Task: estimate the scalar-relativistic ωB97M-V result for the Ag–Re pair (neutral atoms, isolated) (ΔE = E<sub>pair</sub> − ΣE_atom, lowest electronic state identified) (remark: not checked against measurements).
Answer: interatomic potential at 0.9 Å 417.1 eV and interatomic potential at 1 Å 255.3 eV